Calculated properties

Q: What does DFT (PBEsol) give for Ge₂N₂O [Cmc2₁, No. 36] (uniaxial strain ∥ [010]: -1%)?
A: The static dielectric constant κ is 7.6.

Task: estimate the optB86b-vdW result for ThSe₂Cl₂ [C2/m, No. 12] (+1.5% isotropic strain within the (001) plane).
Answer: theoretical E_gap 1.01 eV

Q: What does HSE06 hybrid DFT give for CaZn₂PBr₃ [Pm, No. 6]?
A: The theoretical direct band gap is 2.762 eV.

Q: What does r2SCAN meta-GGA give for MgHgZn2S4 [R3m]?
A: The cell length a is 3.940 Å, the cell parameter along the c axis is 38.99 Å, the crystal density is 4.599 g/cm³ and the mean nearest-neighbour (NN) spacing is 2.384 Å.

Q: What does DFT (PBEsol) give for Rb₂MoI₄Br₂ [I4/mmm, No. 139] (remark: without LO-TO splitting)?
A: The highest Γ-point phonon frequency is 239 cm-1.

Q: What does r2SCAN meta-GGA give for SiC [Ama2]?
A: The DOS within ~0.4 eV of EF is 0.153 states/eV per atom.

Task: estimate the DFT (PBEsol) result for ZrGaSe [P4/nmm, No. 129].
Answer: DOS within ~0.2 eV of EF 0.501 states/eV per atom

Task: estimate the r2SCAN meta-GGA result for BeCdZn₂Se₄ [R3m, No. 160] (keeping the BeCdZn₂S₄ lattice).
Answer: orientationally averaged electronic relative permittivity εr,∞ 6.306, isotropically averaged refractive index n(λ → ∞) 2.511 and birefringence Δn (ne − no) 0.060

Q: What does HSE06 hybrid DFT give for Au₃Ga₂B [Pmm2, No. 25] (keeping the Ir₃Ga₂B lattice)?
A: The DOS within ~0.2 eV of EF is 0.187 states/eV per atom.

Q: What does DFT (PBEsol) give for Sc2Hf2O7 [C2/m] (remark: without LO-TO splitting)?
A: The highest Γ-point phonon frequency is 924 cm-1.

Task: estimate the DFT (PBEsol) result for RhSn₂ [I4/mcm, No. 140].
Answer: DOS within ~0.2 eV of EF 0.393 states/eV per atom

Q: What does HSE06 hybrid DFT give for VCoSi [P63mc]?
A: The E_f is -0.37 eV per atom.

Q: What does HSE06 hybrid DFT give for RbAsS2 [Cc] (+1% biaxial strain in the (010) plane)?
A: The theoretical direct band gap is 2.856 eV.

Q: What does DFT (PBEsol) give for MgHg2S3 [Cc] (+3.6% uniaxial strain along [010], other dimensions held)?
A: The E(ε) − E(0) is 8.293 meV/atom and the longitudinal stress in uniaxial tension (+) or compression (−) is 2.992 GPa.

Q: What does PET-OMAD-S (machine-learned potential) give for TiGeO₄ [I4̄m2, No. 119]?
A: The volume per atom is 11.0 A^3/atom.

Q: What does r2SCAN meta-GGA give for Hf₂VNbN₄ [P3m1, No. 156] (keeping the Hf₂TaNbN₄ lattice)?
A: The phonon-limited in-plane resistivity ρab at 300 K is 96.46 μΩ·cm, the c-axis ρe-ph at 300 K is 112.3 μΩ·cm, the electron-phonon coupling strength λ is 0.551 and the electronic MFP λe (T = 300 K) is 2.550 nm.

Task: estimate the r²SCAN+D3(BJ)-ATM result for Hg₂Zn₃S₃Te₂ [R3m, No. 160].
Answer: volume per atom 25.2 A^3/atom

Task: estimate the AM05 result for NiAuCu2 [R3m] (remark: doubtful: it includes the strain energy of another functional's geometry).
Answer: E_f 0.11 eV per atom

Task: estimate the HSE06 hybrid DFT result for Ga4Al2N4SbP [Cm] (+3% biaxial strain in the (100) plane, other dimensions held).
Answer: theoretical E_gap 0.00 eV

Task: estimate the HSE06 hybrid DFT result for AcAg₂BS₄ [I222, No. 23] (remark: doubtful).
Answer: lowest zone-centre optic mode frequency (negative when imaginary) 23.79 cm-1

Q: What does WC give for NaRhF₆ [R3̄, No. 148]?
A: The volume per atom is 14.5 A^3/atom.

Task: estimate the optB88-vdW result for Sc₃InN₄ [Pmmm, No. 47] (-1.2% isotropic strain within the (010) plane).
Answer: theoretical direct band gap 0.769 eV

Task: estimate the LDA+SOC result for Li₃NbS₃Te [R3m, No. 160] (+2% (0001) biaxial strain, out-of-plane dimension fixed).
Answer: theoretical E_gap 2.01 eV

Task: estimate the HSE06 hybrid DFT result for Si₅C [Imm2, No. 44] (at p = 1.5 GPa).
Answer: volume per atom 16.1 A^3/atom